r²SCAN+rVV10 predicts that a full inhibitor layer of butanethiol (bound by BuSH + NH2* → C4H9S* + NH3) on α-cristobalite SiO2(101) with 4.9 NH2 per nm² (1.63 nm² cell, 4.9 molecules per nm²) (remark: the slab has a lower form; this layer may not form) has an average S-Si distance in the surface bonds of 2.11 angstrom, an average Bader partial charge of the largest surface-bound fragment of a molecule of -0.71 e and a change in surface dipole moment per simulation cell from the uninhibited surface (positive when its positive end faces outward) of -0.78 e Å.